Relaxed structures from a DFT study of Be on Si's site at the C core of the basal 90° Shockley partial in SiC (P63mc)

They can include metastable forms and reference structures, such as a clean host or a free molecule. Learned potentials proposed many of the starting structures, and made any amorphous part.

The defect in the dipole's cell (BeC448Si447, charge -1, net moment 1 μB), relaxed in r2SCAN:
896
Lattice="19.5527 -20.1928 -1.5565 17.7566 20.1928 1.5522 0 0 12.3107" pbc="T T T"
C 8.882 -5.506 -0.051
Be 8.898 -2.713 -0.096
C 17.579 -17.964 -0.014
Si 19.372 -17.343 -0.01
C 19.455 -15.449 -0.012
Si 15.939 -14.793 -0.011
Si 21.245 -14.825 -0.013
C 15.969 -12.903 -0.011
C 21.283 -12.921 -0.015
Si 14.205 -12.271 -0.011
Si 19.512 -12.287 -0.012
Si 24.853 -12.312 -0.022
C 14.203 -10.399 -0.011
C 19.52 -10.395 -0.011
C 24.865 -10.399 -0.016
Si 12.426 -9.784 -0.011
Si 17.74 -9.763 -0.01
Si 23.083 -9.756 -0.013
Si 28.433 -9.762 -0.017
C 12.408 -7.912 -0.016
C 17.719 -7.871 -0.009
C 23.075 -7.845 -0.01
C 28.441 -7.832 -0.01
Si 8.881 -7.343 -0.03
Si 14.164 -7.274 -0.01
Si 19.487 -7.24 -0.009
Si 24.857 -7.199 -0.009
Si 30.234 -7.206 -0.017
C 14.123 -5.398 -0.008
C 19.435 -5.35 -0.007
C 24.829 -5.286 -0.003
C 30.26 -5.288 -0.021
Si 5.413 -4.815 -0.015
Si 10.624 -4.837 -0.01
Si 15.866 -4.744 -0.006
Si 21.199 -4.706 -0.009
Si 32.081 -4.689 -0.011
Si 26.618 -4.619 0.031
C 10.607 -3.017 0.005
C 5.487 -2.932 -0.015
C 15.769 -2.854 0
C 21.086 -2.811 -0.011
C 32.163 -2.783 -0.016
Si 13.975 -2.254 0.003
Si 3.798 -2.243 0.012
Si 19.264 -2.198 -0.006
Si 24.641 -2.116 0.012
Si 30.375 -2.107 -0.029
C 13.805 -0.363 0.028
C 19.059 -0.312 -0.003
C 36.011 -0.303 -0.006
C 26.564 -2.684 0.091
C 4.058 -0.348 0.067
Si 5.946 0.23 0.121
Si 12.022 0.235 0.072
Si 27.17 0.537 0.371
Si 9.43 0.16 1.16
C 8.039 -3.091 1.414
Si 25.079 0.534 1.404
C 8.971 2.08 1.397
C 20.232 -17.98 1.531
C 22.12 -15.467 1.527
C 16.806 -15.431 1.527
Si 23.922 -14.854 1.518
Si 18.585 -14.808 1.526
C 13.326 -12.882 1.529
C 18.623 -12.911 1.526
C 23.953 -12.94 1.519
Si 16.856 -12.279 1.527
Si 22.179 -12.296 1.524
C 11.549 -10.41 1.528
C 16.858 -10.396 1.527
C 22.19 -10.395 1.526
C 27.539 -10.409 1.521
Si 9.771 -9.805 1.526
Si 15.081 -9.772 1.528
Si 20.407 -9.761 1.528
Si 25.76 -9.756 1.524
C 9.762 -7.946 1.516
C 15.06 -7.89 1.527
C 20.39 -7.861 1.53
C 25.761 -7.832 1.529
Si 11.522 -7.313 1.527
Si 16.82 -7.253 1.53
Si 22.166 -7.226 1.529
Si 27.548 -7.188 1.534
C 6.241 -5.479 1.523
C 11.501 -5.457 1.531
C 16.77 -5.369 1.532
C 22.118 -5.331 1.531
C 27.556 -5.268 1.546
Si 8.015 -4.889 1.481
Si 13.23 -4.777 1.531
Si 18.523 -4.725 1.532
Si 23.891 -4.676 1.533
Si 29.384 -4.656 1.532
C 2.885 -2.872 1.542
C 13.16 -2.89 1.544
C 18.411 -2.832 1.534
C 23.775 -2.782 1.536
C 29.454 -2.759 1.533
Si 6.395 -2.387 1.525
Si 11.363 -2.321 1.504
Si 16.605 -2.216 1.54
Si 21.938 -2.175 1.533
Si 33.118 -2.173 1.527
C 1.345 -0.318 1.549
C 21.694 -0.293 1.53
C 33.36 -0.28 1.501
Si 19.895 0.328 1.54
Si 35.163 0.336 1.524
Si 29.927 0.395 1.524
C 3.354 2.193 1.548
C 14.387 2.18 1.548
C 19.727 2.22 1.541
Si 10.752 2.748 1.508
Si 5.186 2.79 1.539
Si 16.156 2.822 1.545
Si 21.47 2.865 1.54
Si 31.859 2.895 1.544
C 5.25 4.695 1.532
C 10.688 4.657 1.527
C 16.07 4.714 1.541
C 21.397 4.749 1.545
C 31.921 4.78 1.543
Si 7.058 5.304 1.504
Si 12.469 5.314 1.537
Si 17.839 5.356 1.542
Si 28.426 5.459 1.549
C 7.078 7.229 1.524
C 12.444 7.227 1.539
C 17.799 7.251 1.543
C 23.119 7.281 1.548
C 28.426 7.322 1.544
Si 10.655 7.852 1.535
Si 16.014 7.87 1.543
Si 21.342 7.887 1.545
Si 26.651 7.917 1.55
C 10.658 9.772 1.54
C 16.007 9.765 1.544
C 21.328 9.762 1.543
C 26.643 9.775 1.541
Si 14.23 10.402 1.543
Si 19.558 10.396 1.544
Si 24.867 10.385 1.542
C 24.864 12.247 1.539
C 14.251 12.309 1.546
C 19.57 12.285 1.545
Si 16.041 12.93 1.547
Si 21.348 12.899 1.545
C 16.095 14.824 1.55
C 21.387 14.778 1.546
Si 27.661 -2.093 1.608
C 11.171 -0.423 1.58
C 16.399 -0.33 1.559
Si 3.158 0.298 1.564
Si 14.578 0.285 1.584
C 30.084 2.288 1.559
C 24.912 2.385 1.552
Si 26.663 2.991 1.603
C 26.666 4.846 1.575
Si 23.148 5.404 1.552
Si 17.893 15.449 1.55
C 18.003 17.346 1.556
Si 16.257 17.994 1.552
C 6.749 -0.536 1.749
C 28.156 -0.24 1.738
C 8.282 -0.542 2.442
Si 8.794 -2.392 2.883
C 8.879 -5.5 3.037
Si 24.682 -2.12 3.044
C 24.411 -0.238 3.001
C 30.82 -0.249 3.015
Si 22.555 0.359 3.049
Si 7.946 2.706 2.96
C 7.956 4.637 3.02
C 17.575 -17.964 3.065
Si 19.368 -17.342 3.068
C 19.452 -15.448 3.066
Si 15.95 -14.78 3.067
Si 21.242 -14.824 3.064
C 15.977 -12.896 3.067
C 21.282 -12.92 3.063
Si 14.208 -12.274 3.069
Si 19.511 -12.287 3.065
Si 24.855 -12.314 3.055
C 14.205 -10.402 3.068
C 19.519 -10.395 3.067
C 24.867 -10.4 3.062
Si 12.429 -9.79 3.066
Si 17.739 -9.765 3.067
Si 23.084 -9.757 3.065
Si 28.433 -9.761 3.063
C 12.415 -7.923 3.061
C 17.718 -7.873 3.069
C 23.076 -7.845 3.068
C 28.441 -7.831 3.073
Si 8.883 -7.346 3.054
Si 14.168 -7.278 3.064
Si 19.486 -7.241 3.069
Si 24.858 -7.2 3.068
Si 30.234 -7.206 3.075
C 14.129 -5.403 3.065
C 19.433 -5.352 3.071
C 24.831 -5.29 3.069
C 30.262 -5.289 3.084
Si 5.408 -4.819 3.067
Si 10.61 -4.83 3.051
Si 15.868 -4.744 3.071
Si 21.197 -4.708 3.07
Si 32.088 -4.697 3.074
Si 26.621 -4.621 3.075
C 5.483 -2.943 3.079
C 10.572 -2.939 3.06
C 15.769 -2.851 3.078
C 21.08 -2.816 3.07
C 32.182 -2.802 3.079
C 26.572 -2.688 3.079
Si 3.785 -2.252 3.083
Si 13.971 -2.248 3.081
Si 19.261 -2.199 3.074
Si 30.413 -2.111 3.07
C 3.972 -0.352 3.107
C 13.704 -0.363 3.137
C 19.05 -0.315 3.073
C 36 -0.302 3.074
Si 5.772 0.227 3.135
Si 0.506 0.32 3.092
Si 17.25 0.311 3.085
Si 32.564 0.361 3.052
C 6.07 2.125 3.061
C 11.665 2.119 3.08
C 17.073 2.205 3.081
C 22.356 2.246 3.081
C 32.711 2.256 3.077
C 27.527 2.376 3.149
Si 2.49 2.828 3.09
Si 13.453 2.781 3.086
Si 18.826 2.843 3.078
Si 24.072 2.929 3.102
Si 34.486 2.871 3.076
Si 29.278 3 3.094
C 13.378 4.682 3.078
C 18.742 4.73 3.08
C 24.031 4.8 3.102
C 29.301 4.851 3.084
Si 9.759 5.275 3.06
Si 15.157 5.335 3.081
Si 20.501 5.374 3.083
Si 25.783 5.445 3.108
Si 31.07 5.438 3.082
C 9.758 7.207 3.072
C 15.123 7.239 3.081
C 20.463 7.261 3.083
C 25.77 7.309 3.093
Si 7.978 7.861 3.067
Si 13.333 7.86 3.08
Si 18.684 7.878 3.082
Si 23.994 7.904 3.087
Si 29.31 7.921 3.084
C 13.332 9.767 3.082
C 18.672 9.764 3.083
C 23.982 9.767 3.082
Si 11.553 10.419 3.08
Si 16.899 10.399 3.083
Si 22.209 10.387 3.083
C 11.568 12.343 3.084
C 16.917 12.297 3.085
C 22.21 12.261 3.083
Si 18.7 12.918 3.085
Si 23.985 12.861 3.078
Si 13.366 12.951 3.084
C 18.751 14.807 3.088
C 13.411 14.851 3.085
Si 20.54 15.427 3.087
Si 15.222 15.467 3.088
C 15.327 17.366 3.089
Si 18.913 17.978 3.095
Si 11.82 0.215 3.177
Si 27.876 0.564 3.444
Si 8.348 0.198 4.271
C 8.06 -3.008 4.508
Si 29.97 0.54 4.473
C 8.8 2.077 4.493
C 20.231 -17.978 4.606
C 22.12 -15.465 4.601
C 16.804 -15.434 4.606
Si 23.921 -14.852 4.593
Si 18.584 -14.809 4.606
C 13.323 -12.889 4.608
C 18.622 -12.912 4.605
C 23.953 -12.939 4.594
Si 16.856 -12.279 4.607
Si 22.178 -12.296 4.601
C 11.55 -10.411 4.606
C 16.858 -10.396 4.607
C 22.19 -10.394 4.604
C 27.538 -10.41 4.598
Si 9.773 -9.809 4.604
Si 15.082 -9.771 4.606
Si 20.408 -9.76 4.605
Si 25.76 -9.755 4.602
C 9.766 -7.952 4.593
C 15.06 -7.888 4.606
C 20.392 -7.86 4.607
C 25.76 -7.83 4.607
Si 11.525 -7.319 4.593
Si 16.82 -7.253 4.607
Si 22.168 -7.223 4.607
Si 27.543 -7.179 4.612
C 6.255 -5.465 4.602
C 11.505 -5.458 4.587
C 16.77 -5.369 4.61
C 22.124 -5.325 4.608
C 27.534 -5.244 4.625
Si 8.022 -4.868 4.563
Si 13.243 -4.795 4.605
Si 18.523 -4.725 4.61
Si 23.902 -4.669 4.607
Si 29.338 -4.605 4.609
C 2.885 -2.866 4.624
C 13.18 -2.915 4.614
C 18.411 -2.833 4.613
C 23.809 -2.767 4.599
C 29.337 -2.63 4.605
Si 11.407 -2.367 4.621
Si 6.379 -2.309 4.606
Si 16.608 -2.216 4.616
Si 21.949 -2.173 4.603
Si 33.128 -2.174 4.609
C 1.359 -0.317 4.639
C 16.409 -0.33 4.622
C 21.696 -0.293 4.58
C 33.361 -0.282 4.607
Si 14.596 0.287 4.637
Si 19.894 0.327 4.601
Si 35.16 0.337 4.617
Si 25.119 0.386 4.6
C 3.368 2.187 4.631
C 14.401 2.182 4.62
C 19.722 2.22 4.616
C 24.959 2.284 4.633
C 30.142 2.391 4.622
Si 10.684 2.68 4.591
Si 5.206 2.776 4.621
Si 16.162 2.824 4.619
Si 21.463 2.865 4.617
Si 31.892 2.937 4.618
C 10.656 4.619 4.606
C 5.257 4.685 4.611
C 16.074 4.715 4.618
C 21.394 4.75 4.621
C 31.941 4.809 4.619
Si 7.065 5.289 4.582
Si 12.452 5.294 4.613
Si 17.841 5.357 4.62
Si 23.141 5.416 4.628
Si 28.426 5.448 4.632
C 7.08 7.221 4.601
C 12.436 7.216 4.616
C 17.8 7.252 4.621
C 23.115 7.289 4.626
C 28.426 7.315 4.625
Si 10.652 7.853 4.612
Si 16.015 7.87 4.619
Si 21.34 7.89 4.624
Si 26.651 7.915 4.628
C 10.657 9.773 4.617
C 16.007 9.766 4.621
C 21.326 9.764 4.623
C 26.643 9.772 4.62
Si 14.23 10.405 4.62
Si 19.557 10.396 4.622
Si 24.868 10.383 4.621
C 24.865 12.248 4.617
C 14.25 12.312 4.623
C 19.568 12.285 4.624
Si 16.04 12.931 4.624
Si 21.346 12.897 4.622
C 16.094 14.825 4.626
C 21.383 14.776 4.625
Si 17.892 15.451 4.627
C 18.001 17.349 4.633
Si 16.253 17.994 4.63
Si 27.38 -2.065 4.674
C 6.599 -0.408 4.678
Si 3.183 0.294 4.663
Si 26.669 2.973 4.676
C 26.663 4.832 4.65
C 11.028 -0.534 4.828
C 26.895 -0.233 4.799
C 9.488 -0.554 5.505
Si 8.97 -2.389 5.977
C 17.579 -17.964 6.141
Si 19.372 -17.343 6.145
C 19.455 -15.449 6.144
Si 15.939 -14.794 6.144
Si 21.245 -14.825 6.142
C 15.97 -12.904 6.144
C 21.283 -12.921 6.141
Si 14.205 -12.272 6.145
Si 19.512 -12.287 6.143
Si 24.853 -12.312 6.133
C 14.204 -10.4 6.145
C 19.52 -10.395 6.144
C 24.865 -10.399 6.14
Si 12.427 -9.786 6.145
Si 17.74 -9.763 6.145
Si 23.083 -9.756 6.142
Si 28.433 -9.762 6.138
C 12.41 -7.914 6.141
C 17.719 -7.871 6.146
C 23.075 -7.845 6.146
C 28.441 -7.832 6.146
Si 8.883 -7.35 6.127
Si 14.167 -7.278 6.146
Si 19.487 -7.24 6.146
Si 24.857 -7.199 6.146
Si 30.234 -7.206 6.138
C 8.888 -5.505 6.102
C 14.128 -5.402 6.149
C 19.435 -5.35 6.148
C 30.26 -5.288 6.134
Si 10.641 -4.883 6.141
Si 5.411 -4.812 6.138
Si 21.199 -4.706 6.147
Si 32.081 -4.689 6.144
C 10.653 -3.053 6.149
C 5.488 -2.928 6.139
C 21.086 -2.811 6.144
C 32.163 -2.783 6.139
Si 19.264 -2.198 6.15
Si 30.375 -2.107 6.127
C 24.235 -0.262 6.104
C 36.011 -0.303 6.149
C 30.642 -0.216 6.08
Si 22.491 0.35 6.129
Si 32.497 0.372 6.125
C 11.692 2.123 6.135
Si 7.956 2.717 6.081
Si 13.467 2.794 6.149
C 7.959 4.644 6.12
Si 9.76 5.281 6.14
C 9.759 7.211 6.149
Si 7.978 7.861 6.143
C 24.829 -5.286 6.152
Si 15.87 -4.746 6.15
Si 26.618 -4.619 6.186
C 15.773 -2.855 6.156
C 26.564 -2.684 6.247
Si 13.984 -2.253 6.158
Si 3.791 -2.242 6.166
Si 24.641 -2.116 6.167
C 13.789 -0.364 6.179
C 4.055 -0.347 6.222
C 19.059 -0.312 6.151
Si 11.992 0.227 6.218
Si 0.501 0.322 6.166
Si 17.244 0.311 6.163
C 6.101 2.137 6.177
C 17.071 2.205 6.161
C 22.347 2.245 6.152
C 32.699 2.257 6.155
C 27.515 2.353 6.228
Si 2.487 2.831 6.164
Si 18.826 2.841 6.158
Si 24.066 2.933 6.155
Si 29.269 2.948 6.176
Si 34.482 2.868 6.158
C 13.384 4.689 6.153
C 18.742 4.729 6.159
C 24.029 4.801 6.16
C 29.294 4.82 6.17
Si 15.161 5.339 6.155
Si 20.502 5.372 6.161
Si 25.783 5.443 6.182
Si 31.064 5.426 6.16
C 15.124 7.241 6.157
C 20.463 7.26 6.162
C 25.77 7.308 6.17
Si 13.334 7.859 6.154
Si 18.684 7.878 6.161
Si 23.994 7.903 6.165
Si 29.31 7.922 6.161
C 13.334 9.766 6.157
C 18.671 9.764 6.161
C 23.983 9.767 6.161
Si 11.555 10.414 6.157
Si 16.899 10.399 6.161
Si 22.211 10.39 6.161
C 11.574 12.332 6.162
C 16.917 12.298 6.163
C 22.215 12.267 6.16
Si 13.369 12.948 6.164
Si 18.7 12.919 6.163
Si 23.992 12.866 6.156
C 13.416 14.848 6.168
C 18.751 14.808 6.166
Si 20.539 15.43 6.166
Si 15.225 15.466 6.167
C 15.333 17.364 6.17
Si 18.912 17.979 6.176
Si 5.936 0.235 6.269
Si 27.17 0.537 6.527
Si 9.409 0.201 7.343
C 8.073 -3.024 7.526
Si 8.031 -4.871 7.623
Si 25.079 0.534 7.56
C 8.972 2.098 7.559
C 20.232 -17.98 7.687
C 22.12 -15.467 7.682
C 16.806 -15.431 7.682
Si 23.922 -14.854 7.674
Si 18.585 -14.808 7.681
C 13.326 -12.881 7.685
C 18.623 -12.911 7.682
C 23.954 -12.94 7.674
Si 16.856 -12.279 7.682
Si 22.179 -12.296 7.679
C 11.548 -10.409 7.685
C 16.858 -10.396 7.683
C 22.19 -10.395 7.681
C 27.539 -10.409 7.676
Si 9.771 -9.803 7.683
Si 15.081 -9.772 7.685
Si 20.407 -9.761 7.683
Si 25.76 -9.756 7.679
C 9.763 -7.942 7.673
C 15.06 -7.889 7.685
C 20.39 -7.861 7.685
C 25.761 -7.832 7.684
Si 11.525 -7.318 7.687
Si 16.82 -7.253 7.686
Si 22.166 -7.226 7.685
Si 27.548 -7.188 7.689
C 6.256 -5.455 7.676
C 11.506 -5.459 7.69
C 16.77 -5.369 7.689
C 22.118 -5.331 7.687
C 27.556 -5.268 7.702
Si 13.236 -4.781 7.688
Si 18.523 -4.725 7.688
Si 23.891 -4.676 7.689
Si 29.384 -4.656 7.688
C 2.886 -2.871 7.698
C 13.166 -2.891 7.697
C 18.412 -2.832 7.69
C 23.775 -2.782 7.691
C 29.454 -2.759 7.689
Si 6.373 -2.365 7.686
Si 11.39 -2.308 7.686
Si 16.606 -2.216 7.698
Si 21.938 -2.175 7.688
Si 33.117 -2.173 7.683
C 11.161 -0.415 7.741
C 1.345 -0.317 7.705
C 16.399 -0.329 7.71
C 21.694 -0.293 7.685
C 33.36 -0.28 7.656
Si 3.156 0.299 7.721
Si 14.579 0.286 7.732
Si 19.895 0.328 7.695
Si 35.163 0.337 7.679
Si 29.927 0.395 7.68
C 3.354 2.193 7.703
C 14.386 2.181 7.701
C 19.727 2.22 7.696
C 30.084 2.288 7.714
C 24.912 2.385 7.707
Si 5.185 2.792 7.694
Si 10.755 2.757 7.664
Si 16.155 2.823 7.698
Si 21.47 2.865 7.695
Si 31.859 2.895 7.699
C 5.25 4.696 7.686
C 10.69 4.662 7.681
C 16.07 4.714 7.696
C 21.397 4.749 7.701
C 26.666 4.846 7.73
C 31.921 4.78 7.699
Si 7.058 5.306 7.658
Si 12.47 5.316 7.692
Si 17.839 5.356 7.697
Si 23.148 5.404 7.708
Si 28.426 5.459 7.705
C 7.078 7.23 7.679
C 12.444 7.228 7.694
C 17.799 7.251 7.699
C 23.119 7.281 7.705
C 28.426 7.322 7.7
Si 10.655 7.853 7.691
Si 16.014 7.87 7.698
Si 21.342 7.888 7.701
Si 26.65 7.917 7.706
C 10.658 9.773 7.695
C 16.007 9.765 7.699
C 21.328 9.764 7.7
C 26.643 9.774 7.698
Si 14.229 10.402 7.698
Si 19.559 10.397 7.7
Si 24.867 10.385 7.699
C 24.865 12.249 7.695
C 14.251 12.309 7.702
C 19.571 12.286 7.701
Si 16.04 12.93 7.702
Si 21.348 12.9 7.7
C 16.094 14.824 7.705
C 21.388 14.78 7.701
Si 17.892 15.45 7.706
C 18.001 17.346 7.712
Si 16.256 17.994 7.708
Si 27.661 -2.093 7.763
Si 26.663 2.991 7.758
C 6.738 -0.524 7.9
C 28.156 -0.24 7.893
C 8.263 -0.526 8.594
Si 8.796 -2.371 9.098
Si 7.942 2.716 9.116
C 17.575 -17.964 9.221
Si 19.368 -17.342 9.223
C 19.453 -15.448 9.221
Si 15.95 -14.78 9.222
Si 21.242 -14.824 9.219
C 15.976 -12.896 9.223
C 21.282 -12.92 9.218
Si 14.207 -12.273 9.225
Si 19.511 -12.287 9.221
Si 24.855 -12.314 9.211
C 14.205 -10.401 9.224
C 19.519 -10.395 9.222
C 24.867 -10.4 9.218
Si 12.429 -9.788 9.224
Si 17.74 -9.764 9.223
Si 23.084 -9.757 9.22
Si 28.432 -9.761 9.218
C 12.414 -7.921 9.221
C 17.718 -7.872 9.224
C 23.076 -7.845 9.223
C 28.441 -7.831 9.228
Si 8.881 -7.33 9.209
Si 14.167 -7.275 9.223
Si 19.486 -7.241 9.224
Si 24.858 -7.2 9.223
Si 30.234 -7.206 9.23
C 8.877 -5.476 9.185
C 14.127 -5.399 9.226
C 19.433 -5.352 9.227
C 24.831 -5.29 9.224
C 30.262 -5.289 9.239
Si 5.414 -4.811 9.229
Si 10.611 -4.818 9.213
Si 15.867 -4.742 9.229
Si 21.197 -4.708 9.226
Si 32.088 -4.697 9.23
Si 26.621 -4.621 9.231
C 5.493 -2.935 9.235
C 10.571 -2.925 9.211
C 15.766 -2.85 9.235
C 21.08 -2.816 9.226
C 32.182 -2.802 9.234
C 26.572 -2.688 9.234
Si 3.79 -2.251 9.239
Si 13.967 -2.245 9.246
Si 19.261 -2.199 9.229
Si 24.682 -2.12 9.2
Si 30.413 -2.111 9.226
C 19.049 -0.315 9.227
C 36.001 -0.302 9.23
C 24.411 -0.238 9.156
C 30.82 -0.249 9.17
Si 0.506 0.32 9.248
Si 17.25 0.311 9.239
Si 22.554 0.359 9.204
Si 32.564 0.361 9.208
C 6.069 2.129 9.216
C 11.669 2.127 9.232
C 17.073 2.206 9.235
C 22.356 2.246 9.237
C 32.711 2.256 9.232
Si 2.49 2.828 9.246
Si 13.457 2.785 9.241
Si 18.826 2.844 9.233
Si 34.486 2.871 9.231
Si 29.278 3 9.249
C 7.955 4.643 9.176
C 13.38 4.685 9.233
C 18.743 4.731 9.236
C 29.301 4.851 9.239
Si 9.76 5.278 9.216
Si 15.159 5.337 9.236
Si 20.501 5.374 9.238
Si 31.07 5.438 9.238
C 9.759 7.209 9.228
C 15.123 7.24 9.237
C 20.463 7.262 9.239
C 25.77 7.31 9.249
Si 7.978 7.861 9.222
Si 13.334 7.861 9.236
Si 18.684 7.879 9.237
Si 23.994 7.905 9.243
Si 29.31 7.922 9.24
C 13.332 9.768 9.237
C 18.672 9.765 9.238
C 23.983 9.769 9.238
Si 11.553 10.419 9.235
Si 16.899 10.4 9.238
Si 22.212 10.392 9.239
C 11.568 12.344 9.24
C 16.918 12.298 9.24
C 22.216 12.27 9.238
Si 18.701 12.919 9.241
Si 23.992 12.873 9.234
Si 13.366 12.951 9.239
C 18.753 14.808 9.243
C 13.411 14.852 9.241
Si 20.541 15.428 9.243
Si 15.222 15.467 9.243
C 15.327 17.366 9.244
C 3.972 -0.35 9.264
C 13.718 -0.359 9.285
Si 5.768 0.232 9.298
Si 11.855 0.225 9.323
C 27.528 2.377 9.304
Si 24.071 2.929 9.257
C 24.031 4.8 9.257
Si 25.783 5.445 9.264
Si 18.913 17.978 9.25
Si 27.876 0.564 9.599
Si 8.329 0.199 10.386
Si 29.97 0.541 10.628
Si 23.921 -14.852 10.749
C 23.953 -12.939 10.75
C 9.763 -7.945 10.745
C 11.496 -5.446 10.747
Si 8.026 -4.828 10.724
C 8.071 -2.987 10.669
C 21.695 -0.293 10.735
C 8.794 2.093 10.651
Si 10.689 2.684 10.75
Si 7.065 5.291 10.739
C 20.231 -17.978 10.761
C 22.12 -15.465 10.756
C 16.804 -15.433 10.761
Si 18.584 -14.809 10.761
C 13.322 -12.888 10.763
C 18.622 -12.912 10.761
Si 16.856 -12.279 10.762
Si 22.179 -12.296 10.756
C 11.549 -10.409 10.761
C 16.858 -10.395 10.763
C 22.19 -10.395 10.759
C 27.539 -10.41 10.753
Si 9.772 -9.803 10.758
Si 15.081 -9.769 10.762
Si 20.408 -9.76 10.761
Si 25.76 -9.755 10.757
C 15.059 -7.887 10.762
C 20.392 -7.86 10.762
C 25.76 -7.83 10.762
Si 11.52 -7.307 10.752
Si 16.82 -7.253 10.763
Si 22.168 -7.223 10.762
Si 27.543 -7.179 10.768
C 6.26 -5.46 10.758
C 16.769 -5.369 10.766
C 22.125 -5.325 10.764
C 27.534 -5.244 10.781
Si 13.23 -4.779 10.764
Si 18.522 -4.725 10.766
Si 23.902 -4.669 10.762
Si 29.338 -4.605 10.764
C 2.889 -2.866 10.778
C 13.155 -2.898 10.77
C 18.41 -2.833 10.768
C 23.809 -2.767 10.754
C 29.337 -2.63 10.761
Si 11.351 -2.356 10.814
Si 6.415 -2.312 10.782
Si 16.607 -2.216 10.773
Si 21.949 -2.173 10.758
Si 33.128 -2.174 10.765
Si 27.38 -2.064 10.829
C 6.605 -0.404 10.838
C 1.359 -0.317 10.795
C 16.412 -0.329 10.777
C 33.361 -0.282 10.762
Si 3.184 0.294 10.822
Si 14.603 0.288 10.792
Si 19.893 0.328 10.757
Si 35.161 0.337 10.772
Si 25.119 0.386 10.755
C 3.369 2.188 10.787
C 14.402 2.184 10.775
C 19.722 2.22 10.771
C 24.959 2.284 10.788
C 30.142 2.391 10.777
Si 5.206 2.776 10.78
Si 16.163 2.825 10.774
Si 21.463 2.865 10.773
Si 31.892 2.938 10.773
Si 26.669 2.973 10.832
C 10.658 4.621 10.762
C 5.257 4.685 10.767
C 16.075 4.716 10.774
C 21.394 4.75 10.777
C 26.663 4.833 10.806
C 31.941 4.809 10.775
Si 12.454 5.296 10.769
Si 17.842 5.357 10.775
Si 23.141 5.416 10.783
Si 28.426 5.449 10.788
C 7.08 7.221 10.757
C 12.437 7.217 10.772
C 17.8 7.252 10.776
C 23.115 7.289 10.781
C 28.426 7.316 10.78
Si 10.653 7.854 10.768
Si 16.015 7.871 10.775
Si 21.34 7.891 10.778
Si 26.651 7.916 10.784
C 10.657 9.773 10.773
C 16.007 9.766 10.776
C 21.327 9.767 10.777
C 26.643 9.774 10.775
Si 14.23 10.405 10.776
Si 19.558 10.398 10.778
Si 24.868 10.388 10.776
C 14.25 12.312 10.778
C 19.571 12.287 10.779
C 24.866 12.255 10.771
Si 16.041 12.931 10.779
Si 21.349 12.901 10.779
C 16.094 14.825 10.781
C 21.389 14.779 10.78
Si 17.893 15.451 10.783
C 18.002 17.349 10.788
Si 16.254 17.995 10.785
C 11.071 -0.477 10.958
C 26.895 -0.233 10.954
C 9.642 -0.343 11.527
C 30.642 -0.216 12.235
Si 7.954 2.715 12.241
C 24.234 -0.262 12.259
Si 0.501 0.321 12.322
Si 17.244 0.311 12.32
Si 22.49 0.35 12.285
Si 32.497 0.372 12.28
C 6.1 2.136 12.335
C 11.701 2.127 12.294
C 17.07 2.205 12.316
C 22.347 2.245 12.307
C 32.699 2.257 12.311
Si 2.487 2.831 12.32
Si 13.47 2.798 12.306
Si 18.826 2.841 12.313
Si 24.066 2.934 12.31
Si 29.269 2.948 12.332
Si 34.482 2.868 12.313
C 7.959 4.644 12.277
C 13.386 4.692 12.309
C 18.742 4.729 12.314
C 24.029 4.801 12.315
C 29.294 4.82 12.325
Si 9.76 5.279 12.297
Si 15.162 5.34 12.311
Si 20.502 5.372 12.316
Si 25.783 5.443 12.337
Si 31.063 5.427 12.316
C 9.759 7.21 12.305
C 15.125 7.242 12.313
C 20.463 7.261 12.317
C 25.769 7.308 12.324
Si 7.978 7.861 12.299
Si 13.335 7.859 12.31
Si 18.684 7.879 12.316
Si 23.994 7.904 12.32
Si 29.31 7.923 12.317
C 13.334 9.766 12.313
C 18.672 9.765 12.316
C 23.983 9.768 12.315
Si 11.555 10.414 12.313
Si 16.899 10.4 12.316
Si 22.212 10.392 12.316
C 11.574 12.332 12.318
C 16.917 12.298 12.318
C 22.217 12.27 12.316
Si 13.369 12.948 12.319
Si 18.7 12.919 12.318
Si 23.995 12.874 12.313
C 13.417 14.848 12.323
C 18.752 14.809 12.32
Si 20.542 15.43 12.321
Si 15.225 15.466 12.322
C 15.334 17.364 12.325
Si 18.915 17.979 12.331
C 27.515 2.353 12.383
